Simulation summary

Calculations on tetragonal MoCu (P4/mmm, No. 123) with r²SCAN yield a cell volume per atom of 14 Å3/atom. With r²SCAN, we obtain for tetragonal InGa₂Sb₃ (I4̄m2, No. 119) (+1.2% biaxial strain in the (100) plane) an energy difference ΔE with respect to the unstrained lattice of 2.608 meV atom⁻¹ and a half-trace of the in-plane stress tensor (compression negative) of 1.126 GPa. Calculations on orthorhombic TaW₃Si₃Ge (Pmm2, No. 25) (-0.8% biaxial strain in the (100) plane) with GGA-PBEsol yield a DOS near E_F (about ±0.2 eV) of 0.525 states/eV per atom, an energy difference ΔE with respect to the unstrained lattice of 2.289 meV atom⁻¹ and a half-trace of the in-plane stress tensor (compression negative) of -2.655 GPa. With r2SCAN+rVV10, we obtain for orthorhombic ordered W₀.₂₅Mo₀.₇₅Te₂ (Imm2, No. 44) (at 1.5 GPa) a reciprocal of the direction-averaged inverse hole effective mass of 1.303 m₀. Calculations on Li2SrSnS4 (I-42m) (+2.4% uniaxial strain along [100], other dimensions held) with PBE+D3(BJ) (remark: doubtful) yield an effective mass of electrons of 0.77 m₀. Calculations on cubic Cs₂SeBr₆ (cesium hexabromoselenate(IV)) (Fm3̄m, No. 225) (-1.2% uniaxial strain along [111]) with GGA-PBEsol yield an ε_s of 8. Calculations on monoclinic Ni₃AuCu₂Sn₂ (Pm, No. 6) (+2.4% biaxial strain in the (001) plane, other dimensions held) with GGA-PBEsol yield a DOS near E_F (about ±0.2 eV) of 0.558 states/eV per atom, an energy difference ΔE with respect to the unstrained lattice of 15.95 meV atom⁻¹ and a half-trace of the in-plane stress tensor (compression negative) of 7.310 GPa. Calculations on tetragonal Fe₇PtPd₆ (P4/mmm, No. 123) (+1.5% biaxial strain in the (001) plane) with GGA-PBE yield a DOS near E_F (about ±0.4 eV) of 0.760 states/eV per atom, a spin polarization ratio near the Fermi energy of -61.25 % and a max. atomic spin moment m_s of 2.988 Bohr magnetons. Calculations on orthorhombic ordered Ba₀.₅Ca₀.₅H₂ (Pmn2₁, No. 31) with GGA-PBE yield an E_form of -0.5 eV atom⁻¹. With r²SCAN, we obtain for C15 ScAl2 (Fd-3m) (+4.5% biaxial strain in the (001) plane) (remark: without LO-TO splitting) a maximum zone-center phonon frequency (no LO-TO splitting) of 423 cm⁻¹. With GGA-PBEsol, we obtain for PbGe5 (P21) (-1% biaxial strain in the (001) plane) (remark: doubtful) an energy difference ΔE with respect to the unstrained lattice of 1.681 meV atom⁻¹. Calculations on L12 TiCo₃ (Pm3̄m, No. 221) with EAM (force field) yield an isotropic shear modulus μ (Hill approximation) of 56.26 GPa, a Young's modulus (Voigt–Reuss–Hill average) of 150.6 GPa, a C11 of 192.0 GPa, a C12 of 137.0 GPa and a C44 of 90.52 GPa. With GGA-PBE, we obtain for cubic HfPd₅ (F4̄3m, No. 216) (at 2.5 GPa) an a of 7.303 Å, a calculated density of 12.12 g cm⁻³, an avg. NN distance r_NN of 2.727 Å, a shortest center-to-vertex distance in the Hf coordination polyhedron of 3.028 Å, a distance from Hf to its farthest first-shell neighbor of 3.162 Å and a volume change of -1.414 %. Calculations on Pb2HgF6 (I4/mmm) with SevenNet-0 (machine-learned potential) yield a cell volume per atom of 17 Å3/atom. With HSE06@PBE, we obtain for a sheet of MoTe₄Br (-1% uniaxial strain in its plane, at right angles to a shortest lattice vector) a calculated direct band gap of 1.535 eV. Calculations on cubic BaSrZr₂O₆ (Fm3̄m, No. 225) with GGA-PBEsol yield an effective mass of electrons of 0.48 m₀.